First-principles data

r²SCAN predicts that CoIrBe2 intermetallic (Fm-3m) has a mass density of 11.15 g/cc, a formation energy ΔE_cp relative to the most competing phases of 40 meV per atom, an atomisation energy per atom of 5.28 eV atom⁻¹ and a D(E_F) of 0.26 per eV per atom. r²SCAN gives the zirconium tin telluride ZrSnTe (P4/nmm) a mass density of 7.61 g/cc, a formation energy ΔE_cp relative to the most competing phases of -31 meV per atom, an atomisation energy per atom of 4.52 eV atom⁻¹ and a D(E_F) of 0.22 per eV per atom. In the lab, ZrSnTe (P4/nmm) shows a density of 7.826 g/cm³ (tetragonal, calculated from X-ray cell). r²SCAN gives the sodium indium sulfide NaInS2 (R-3m) a mass density of 3.99 g/cc, a formation energy ΔE_cp relative to the most competing phases of -72 meV per atom and an atomisation energy per atom of 3.45 eV atom⁻¹. r²SCAN predicts that K2AuBi intermetallic (Cmcm) has a mass density of 5.67 g/cc, a formation energy ΔE_cp relative to the most competing phases of -30 meV per atom and an atomisation energy per atom of 2.37 eV atom⁻¹. OFR2 predicts that CaAgZn intermetallic (C2/m) has a mass density of 5.57 g/cc and a D(E_F) of 0.55 per eV per atom. r²SCAN predicts that As2 Ba2 O8 Pb1 (R-3m) has a mass density of 6.30 g/cc, a formation energy ΔE_cp relative to the most competing phases of 11 meV per atom and an atomisation energy per atom of 4.88 eV atom⁻¹. r²SCAN predicts that the strontium gallium nitride Sr3Ga3N5 (P-1) has a mass density of 5.34 g/cc, a formation energy ΔE_cp relative to the most competing phases of -2 meV per atom and an atomisation energy per atom of 4.21 eV atom⁻¹. Measurements on it find a density of 5.322 g/cm³ (triclinic, calculated from X-ray cell). r²SCAN+rVV10 predicts that Ge3 Se2 Te1 (P3m1) has a mass density of 5.75 g/cc, a formation energy ΔE_cp relative to the most competing phases of 55 meV per atom and an atomisation energy per atom of 3.48 eV atom⁻¹. r²SCAN gives MnGe (P213) a mass density of 7.40 g/cc, a formation energy ΔE_cp relative to the most competing phases of 88 meV per atom, an atomisation energy per atom of 3.62 eV atom⁻¹ and a D(E_F) of 0.41 per eV per atom. r²SCAN predicts that SnGe3O8 (Immm) has a mass density of 6.42 g/cc, a formation energy ΔE_cp relative to the most competing phases of 42 meV per atom and an atomisation energy per atom of 4.92 eV atom⁻¹. r²SCAN predicts that Fe7Ni5 intermetallic (Cmmm) has a mass density of 8.31 g/cc, a formation energy ΔE_cp relative to the most competing phases of 55 meV per atom, an atomisation energy per atom of 4.69 eV atom⁻¹ and a D(E_F) of 0.68 per eV per atom. r²SCAN gives Tl3SbO7 (Cmcm) a mass density of 9.63 g/cc, a formation energy ΔE_cp relative to the most competing phases of 5 meV per atom and an atomisation energy per atom of 3.64 eV atom⁻¹.